Calculated properties

## 4H-SiC [P63mc], Fe on Si's site, in its lowest form at each charge
r²SCAN results
remark: the spin is unsure; not checked against measurements
lowest principal value of the force dipole tensor at defect charge q = +1, Fermi level at the top of the valence band (positive when it dilates the crystal): 1.0 eV
intermediate principal value of the elastic dipole tensor (positive = expansive) for charge state +1, Fermi level at the VBM: 1.0 eV
largest eigenvalue of the defect force-dipole tensor at charge +1, with the Fermi level at the valence band edge (positive when the defect expands the lattice): 5.0 eV